Calculated properties

| formula | space group | case | theory | remark | result |
|---|---|---|---|---|---|
| InGaZnO4 | P2/m | Al on Ga's site next to interstitial F, with its cations ordered, in its lowest form at each charge | DD-r²SCAN | not checked against measurements | lowest principal value of the defect elastic dipole, q = -1, Fermi energy at the valence-band maximum (expansion positive) -2.0 eV; P2 (principal elastic dipole components ordered P1 ≤ P2 ≤ P3, positive = expansive), q = -1, EF = E_VBM 6.8 eV; highest elastic dipole principal value for the defect with charge -1, Fermi level at the top of the valence band (expansion positive) 12.3 eV |
| gas-phase dissociative electron attachment e⁻ + SnMe(OH)2 → Sn(OH)2⁻ + CH3 | - | - | B2GP-PLYP-D3(BJ)//ωB97X-D3(BJ) | not checked against measurements | 0 K thermochemical threshold energy 0.20 eV |